Simulation summary

r2SCAN meta-GGA gives the (111) B1 Mo1 W1 surface [Fmmm, #69] a γ_surf of 3.3 J m-2. r2SCAN meta-GGA predicts that the (21-31) Li2 Ni12 Si7 surface [P-6, #174] (non-spin-polarized) has a γ_surf of 1.8 J m-2. r2SCAN meta-GGA gives the (100) In1 La1 O1 surface [P4/nmm, #129] a γ_surf of 0.7 J m-2. r2SCAN meta-GGA predicts that the (10-11) β-Nb2N surface [P-31m, #162] has a γ_surf of 2.8 J m-2. r2SCAN meta-GGA predicts that the (001) C4 Nb4 Sc1 surface [C2/m, #12] has a γ_surf of 2.3 J m-2. r2SCAN+rVV10 predicts that the (102) orthorhombic BaCl2 surface has a γ_surf of 0.5 J m-2. r2SCAN meta-GGA gives the (010) surface of K2W2O7 [P21/c] a γ_surf of 0.2 J m-2. r2SCAN meta-GGA gives the (10-1) Cd1 Cu2 S3 Se1 Sn1 surface [Cm, #8] (remark: may be polar) a γ_surf of 0.5 J m-2. r2SCAN meta-GGA predicts that the (122) As1 Cd1 In1 S1 surface [Pmn21, #31] has a γ_surf of 0.5 J m-2. r2SCAN meta-GGA predicts that the (11-22) Ca1 Co1 I1 O6 surface [P312, #149] (non-spin-polarized) has a γ_surf of 1.2 J m-2. r2SCAN meta-GGA gives the (100) C1 N3 Ti4 surface [Pm-3m, #221] a γ_surf of 1.5 J m-2. r2SCAN meta-GGA predicts that the (11-20) I12 Ni1 Tb7 surface [R-3, #148] has a γ_surf of 0.1 J m-2. r2SCAN+rVV10 predicts that the (112) surface of CsCdIn3 [I4mm] has a γ_surf of 0.5 J m-2. r2SCAN+rVV10 predicts that the (01-15) La4 S1 Te3 surface [R-3m, #166] has a γ_surf of 0.8 J m-2. r2SCAN meta-GGA predicts that the (102) surface of Ti2Pt [I4/mmm] has a γ_surf of 2.1 J m-2. r2SCAN meta-GGA predicts that the (041) surface of Mg2Pd5Sn [Pbam] has a γ_surf of 1.3 J m-2. r2SCAN meta-GGA gives the (100) Mn3 Ni12 Ta1 surface [Im-3m, #229] a γ_surf of 2.5 J m-2. r2SCAN meta-GGA predicts that the (100) surface of PtSnTe [P213] has a γ_surf of 0.8 J m-2. r2SCAN+rVV10 predicts that the (010) Ba2 Sr1 Te7 Th1 surface [Imm2, #44] has a γ_surf of 0.4 J m-2. DFT (PBEsol) predicts that the (110) Ga16 Pd3 Y4 surface [P4/mmm, #123] has a γ_surf of 1.1 J m-2. r2SCAN meta-GGA gives the (001) surface of CaTa2O6 [Pnma] a γ_surf of 1.1 J m-2. r2SCAN meta-GGA predicts that the (210) surface of Na6MgBr8 [Fm-3m] has a γ_surf of 0.2 J m-2. r2SCAN+rVV10 predicts that the (101) O4 S3 Y4 surface [Amm2, #38] has a γ_surf of 1.2 J m-2. r2SCAN+rVV10 gives the (011) Ag4 Ba1 Te3 surface [Cmcm, #63] (remark: perhaps lowered by a distortion) a γ_surf of 0.4 J m-2.